DFT results

[r²SCAN] Ta4N3 in I4/mmm, interstitial F, another low site, F takes a site of N and pushes that atom out, F next to 5 Ta and 4 N, host N displaced off the lattice sites, 0.66 Å from the nearest ideal N site: F Bader charge = -0.86 e, fluorine atomic volume V from Bader partitioning = 8.3 Å3
[r²SCAN on r²SCAN+rVV10 geometries] HfO2 (amorphous, 6.7 surface F per nm²), F atom (in ClF; bonded to Cl, and to Hf of the surface) of reacted ClF3 (split into ClF2 (on Hf) and F (on Hf)), surface coverage 0.84 nm⁻² (remark: one small patch, and a learned potential made the glass; the surface is metastable, as it has a lower form; other products may be lower): Q_Bader of F (ground state) = -0.50 e
[r²SCAN on r²SCAN+rVV10 geometries] F/AlN(0001) at θ = 0.75 F per surface Al, surface F atom (bonded to Al, and to In of the adsorbate; 0.1 Å below the adsorbate-free surface's top heavy atom; one of 2 alike) beside reacted InMe3 (split into C2H6In (on Al and F) and CH3 (on Al)), surface coverage 1.00 nm⁻² (remark: the slab has an unscreened polarization field; other products may be lower): Q_Bader of F (ground state) = -0.85 e, final-state partial charge on F from Bader analysis, including the charge of the core hole = -0.05 e, peak-to-peak variation of the initial-state fluorine 1s shift among like atoms = 0.06 eV
[r²SCAN on r²SCAN+rVV10 geometries] clean (010) face of orthorhombic NiSi (Pnma, shortest axis b), F atom (bonded to S; one of 3 alike) of intact adsorbed SF4, surface coverage 0.89 nm⁻² (remark: the thin slab distorts; the surface is metastable, as it has a lower form; at best metastable, as a reacted form is lower): Q_Bader of F (ground state) = -0.65 e, final-state partial charge on F from Bader analysis, including the charge of the core hole = 0.02 e, increase in the adsorbate's Bader electron population with the core hole (an overestimate of the charge transfer) = 0.66, peak-to-peak variation of the initial-state fluorine 1s shift among like atoms = 0.42 eV